Task: estimate the r²SCAN result for the (4 1 1) surface plane of bcc Fe in Im3̄m.
Answer: work function 3.82 eV
Experimentally, Fe (Im-3m) has a work function of 4.67 eV.

Task: estimate the r²SCAN result for the (2 1 2) surface plane of magnesium scandium sulfide (MgSc₆S₈) in P1̄.
Answer: work function 3.03 eV

Q: What does r²SCAN give for the (2 0 1̄) surface plane of iron cobalt silicide (FeCoSi₂) in P2₁?
A: The work function is 4.90 eV.

Task: estimate the r²SCAN result for the (1 5 1) surface plane of manganese iron boride (MnFeB₃) in Cmcm.
Answer: work function 4.64 eV

Task: estimate the r²SCAN result for the (1 1 0) surface plane of iron aluminum boride (Fe₅Al₃B₂) in P4/mbm.
Answer: work function 3.98 eV

Task: estimate the r²SCAN+rVV10 result for the (1 1 2) surface plane of hafnium niobium boride (HfNbB₄) in Immm.
Answer: work function 4.39 eV

Q: What does r²SCAN give for the (101̄3) surface plane of lithium palladium antimonide (LiPdSb) in P6₃/mmc?
A: The work function is 4.02 eV.

Task: estimate the r²SCAN result for the (1 1 2) surface plane of LaAg₂Al₂ intermetallic in P4/nmm.
Answer: work function 3.71 eV

Task: estimate the r²SCAN result for the (1 0 3) surface plane of thorium iron germanide (ThFe₂Ge₂) in I4/mmm (no spin).
Answer: work function 4.28 eV

Task: estimate the r²SCAN result for the (2 0 1) surface plane of Ca₃Pt₂Cu intermetallic in Pnma.
Answer: work function 3.08 eV

Q: What does r²SCAN+rVV10 give for the (1 0 2) surface plane of lanthanum copper antimonide (LaCuSb₂) in P4/nmm?
A: The work function is 3.86 eV.

Task: estimate the r²SCAN+rVV10 result for the (3 1 0) surface plane of tantalum antimonide (Ta₃Sb) in Pm3̄n.
Answer: work function 4.08 eV